Simulation summary

- Cs2IrCl4Br2 [I4/mmm], (100) surface, 3.7 Å film: GGA-PBEsol net magnetization 0.11 μB/atom
- TaGe [P213], (001) surface, 12.7 Å film: HSE12 density of states N(E) averaged over approximately EF ± 0.2 eV 0.262 states/eV per atom
- CaPtSn [P-62m], (10-10) facet, film 12.7 angstroms in thickness: r²SCAN density of states N(E) averaged over approximately EF ± 0.2 eV 0.452 states/eV per atom
- TaWMo2 [Immm], (010) facet, film 9.0 angstroms in thickness: GGA-PBEsol surface energy 3.16 J m⁻²
- Pt2BiSb [P-6m2], neutral Bi-on-Sb antisite, 32-atom cell, from the pure elements: GGA-PBEsol formation enthalpy 0.21 eV
- ScPd14Au [P4/mmm], neutral V_{Pd} (site 3 of 5), supercell size: 32 atoms: BEEF-vdW density of states N(E) averaged over approximately EF ± 0.4 eV 1.352 states/eV per atom
- Y12Ni6Sn [Im-3], neutral V_{Y}, supercell size: 38 atoms: r²SCAN average outward breathing displacement of the defect's nearest neighbours -0.106 Å, maximum host-atom displacement Δr_max 0.353 Å
- RuI3 [P63/mcm], neutral O interstitial, 24-atom cell, I-rich: HSE06+D3(BJ) (remark: doubtful: it includes the strain energy of another functional's geometry) formation enthalpy -0.99 eV
- MgAu2ZnAl [P3m1], (11-20) surface, 6.7 Å film: r²SCAN (remark: doubtful) density of states N(E) averaged over approximately EF ± 0.2 eV 0.269 states/eV per atom
- B20 NiSi [P213]: r2SCAN+rVV10 density of states N(E) averaged over approximately EF ± 0.2 eV 0.311 states/eV per atom
- YHfN2 [R-3m]: r2SCAN+SOC density of states N(E) averaged over approximately EF ± 0.2 eV 0.213 states/eV per atom, mean Fermi velocity ⟨vF⟩ 9.110 10⁵ m/s
- Y13PbAs7Sb7 [R3]: OFR2 density of states N(E) averaged over approximately EF ± 0.4 eV 0.221 states/eV per atom